Computed values

hydrogen-terminated Si(111) surface with one H atom bonded to each topmost Si, reaction Si-H* + AlCl3 → Si-AlCl2* + HCl (ligand exchange on a hydrogen-ended surface), computational cell spanning 1.15 nm^2; transition-state theory on rev-vdW-DF2//r2SCAN+rVV10 (remark: not checked against measurements); log10 of the rate of crossing the barrier in s⁻¹ (from the gas at 1 Torr, per free site, 100 °C) -9.1; log10 of the rate of crossing the barrier in s⁻¹ (from the gas at 1 Torr, per free site, 200 °C) -6.8; log10 of the rate of crossing the barrier in s⁻¹ (from the gas at 1 Torr, per free site, 300 °C) -5.2; log10 of the rate of crossing the barrier in s⁻¹ (from the gas at 1 Torr, per free site, 400 °C) -4.1; log10 of the rate constant of crossing the barrier in s⁻¹ (from the adsorbed state, 100 °C) -6.1; log10 of the rate constant of crossing the barrier in s⁻¹ (from the adsorbed state, 200 °C) -2.1